Simulation summary

Q: What does CCSD(T)//ωB97X-D3(BJ) give for the gas-phase dissociation GeH(NMe2) → GeH + NMe2 (remark: not checked against measurements)?
A: The bond dissociation energy at 0 K is 3.41 eV.

Q: What does r²SCAN give for an O atom (bonded to 2 In and 1 Ga at 1.87 to 2.15 Å) in low-density a-InGaZnO$_4$ (ρ = 4.75 g/cm³) (sample 8, generated by quenching, no defect introduced) (remark: such values missed their lab check; a learned potential made the glass)?
A: The ¹⁷O quadrupolar coupling constant C_Q is 4.84 MHz and the electric field gradient asymmetry parameter is 0.76.

Task: estimate the PBEsol on r2SCAN+rVV10 geometries result for the short-circuited Ag/PbZr$_{0.5}$Ti$_{0.5}$O$_3$/Ag heterostructure (tetragonal P4mm film, all layers (001)-oriented) (17 cation planes thick, ending in PbO, ordered alloy, fcc Ag strained to fit the film, single domain) (remark: not checked against measurements; an interface reacted).
Answer: out-of-plane electric field E$_z$ inside the film (negative if antiparallel to P) -1.0 MV/cm

Q: What does transition-state theory on r2SCAN+rVV10 give for the reaction [C7H5O2]* + MoCl5 → Cl* + [C7H5O2]MoCl4 at a full inhibitor layer of benzoic acid (bound by PhCOOH + NH2* → C7H5O2* + NH3; 4.3 per nm²), less one molecule per cell, on non-crystalline Si$_3$N$_4$ with 4.3 surface NH$_2$ and 4.3 surface NH per square nanometer (1.16 nm² supercell, gas pressure 10 Pa) (remark: not checked against measurements; its edge-sharing tetrahedra may be unusually reactive; one patch of a glass that a learned potential made; the slab has a lower form; with estimated vibrations)?
A: The log10 A (s⁻¹), reaction from the adsorbed state, 400 °C is 10.7 and the common logarithm of the forward reaction rate coefficient (per second, from the adsorbed state) at 400 °C is -5.6.

Task: estimate the optB88-vdW//r2SCAN+rVV10 result for the reaction pyrrole → C4H4N* + H* (by C-H scission, on the surface's metal atoms) on clean TiN(100) surface (1.16 nm² periodic slab model) (remark: r2SCAN+rVV10 missed its lab check on barriers).
Answer: activation energy E$_a$ referenced to the adsorbed state 1.72 eV and transition-state level, with the zero of energy at the separated reactants 0.95 eV

Task: estimate the transition-state theory on PBEsol with r2SCAN+rVV10's prefactor result for the Cu adatom on pseudomorphic 2 ML Ru/Ir(111) (remark: not checked against measurements; the added element's arrangement is assumed).
Answer: site-to-site jump frequency per path along the easiest direction at 25 °C 1.6e+10 s⁻¹ and site-to-site jump frequency per path along the easiest direction at 100 °C 4.4e+10 s⁻¹

Task: estimate the transition-state theory with Eckart tunneling on r2SCAN-D4//ωB97X-D3(BJ) result for gas-phase abstraction from NbF$_5$ by SiH$_3$ to form NbF$_4$ and SiH$_3$F (remark: not checked against measurements; overstated, as the saddle lies below the reactants).
Answer: log10(k$_∞$/cm³ molecule⁻¹ s⁻¹) at 100 °C -13.3, log10(k$_∞$/cm³ molecule⁻¹ s⁻¹) at 200 °C -13.3, log10(k$_∞$/cm³ molecule⁻¹ s⁻¹) at 300 °C -13.2 and log10(k$_∞$/cm³ molecule⁻¹ s⁻¹) at 400 °C -13.2

Task: estimate the ωB97M-V without VV10//ωB97X-D3(BJ) result for gaseous InMe2(OAc) (name: (acetato)dimethylindium).
Answer: permanent electric dipole moment 0.42 D

Q: What does HSE06 give for Al on Si's site next to Ge on Si's site in alpha-quartz SiO2 (P3221) (charge 0, spin 1/2, about C1 symmetry, nucleus: Ge with 4 O at 1.71 to 1.80 Å, part of the defect, 1.8 Å from the atom with the most spin) (remark: HSE06, which gave the structure, may spread the hole too far; the isotropic part lacks core polarization)?
A: The ⁷³Ge hyperfine principal value A$_1$ (ordered by increasing magnitude) is 15.2 MHz, the intermediate-magnitude principal value of the ⁷³Ge hyperfine tensor is 15.5 MHz and the principal component of A(⁷³Ge) with the largest absolute value is 16.3 MHz.

Task: estimate the rev-vdW-DF2 result for Cl_S in free-standing monolayer GaS (remark: such values missed their lab check).
Answer: (+/0) charge transition level above the VBM 1.68 eV, donor ionization energy (+/0) 0.75 eV, Fermi-level position of the +1/0 charge-state transition, with the vacuum level as zero -4.77 eV, acceptor ionization energy (0/-) 1.74 eV, (0/-) charge transition level below the CBM 0.69 eV and Fermi-level position of the 0/-1 charge-state transition, with the vacuum level as zero -4.70 eV

Q: What does r2SCAN+rVV10 give for layered hexagonal Al$_{0.75}$Sc$_{0.25}$N alloyed with Y (8.33% of the cation sublattice), flat layers imposed (stress-free, Al$_{32}$Sc$_{12}$Y$_4$N$_{48}$ SQS supercell, one configuration)?
A: The Bader charge of Al (average) is 2.50 e, the Bader charge of Y (average) is 1.95 e, the Bader charge of Sc (average) is 1.88 e and the Bader charge of N (average) is -2.30 e.

Task: estimate the LAK on r2SCAN geometries result for a Zn atom (neighbours O at 1.88, 1.91 and 1.97 Å; nearest metal Ga at 2.88 Å; 2.0 Å from the defect) at an O vacancy (charge +1; the missing O was bonded to 1 Ga and 3 Zn; nearest metals Ga at 1.6 Å, Zn at 2.0 Å, Zn at 2.1 Å, Zn at 2.3 Å and Zn at 3.3 Å) in amorphous phase of In-Ga-Zn-O with 1:1:2 cation stoichiometry (remark: a learned potential made the glass; this form is never the stable one in HSE06).
Answer: integrated s spin density within the atom's PAW sphere 0.003 electrons, p-projected spin density integrated over the atomic PAW sphere 0.017 electrons and d spin density integrated over the atom's PAW sphere 0.019 electrons